| Compound | Space group | Theory | Remark | Result |
|---|---|---|---|---|
| MoSnS4 | No. 12 | PBE | - | D(E) averaged from about 0.2 eV below to about 0.2 eV above EF 0.429 states/eV per atom |
| Ti3VO8 | P2/m | r²SCAN | - | atomic volume 10.3 Å^3/atom |
| AlPTe4 | No. 23 | PBE+D3(BJ) | doubtful | D(E) averaged from about 0.2 eV below to about 0.2 eV above EF 0.288 states/eV per atom |
| WRuSi | P-62m | PBE | - | density 12.20 g cm⁻³; mean nearest-neighbour distance 2.450 Å; length of lattice vector a 6.176 Å; unit cell dimension c 3.867 Å; mean bond length between the W site and its 15 nearest neighbours 2.907 Å |